DFT results

Q: What does r2SCAN, averaged at 300 K give for CuCr<sub>2</sub>Se<sub>2</sub>SCl [P4<sub>1</sub>]?
A: The mean hole mass is 3.54 mₑ.

Q: What does r2SCAN, averaged at 300 K give for MgZrF6 [Cmcm]?
A: The mean hole mass is 7.52 mₑ.